Computed values

| crystal | symmetry | functional | remark | E_form [eV/atom] |
|---|---|---|---|---|
| triclinic silver copper bismuth oxide Ag₂CuBiO₄ | P1 | DFT (r2SCAN) | - | -0.47 |
| hexagonal Nb₆As₅P | P6̄2m | MACE-MPA-0 (machine-learned potential) | - | -0.73 |
| monoclinic Sc₄TiVNi₆ intermetallic | C2/m | PET-OMat-S (machine-learned potential) | - | -0.38 |
| trigonal Hg₆SSe₅ | P3m1 | DFT (PBEsol) | - | -0.20 |
| cubic cesium potassium hydride Cs₃KH₄ | Pm3̄m | PET-OMAD-S (machine-learned potential) | - | -0.18 |
| cubic MgHfCoGa intermetallic | F4̄3m | DFT (r2SCAN) | doubtful: a missing or small moment may come from starting with too little spin, or none | -0.16 |
| tetragonal SbB₃N₄ | P4̄m2 | mBEEF | - | -0.39 |
| rhombohedral cadmium mercury selenide Cd₃Hg₂Se₅ | R3m | r2SCAN+rVV10 | - | -0.52 |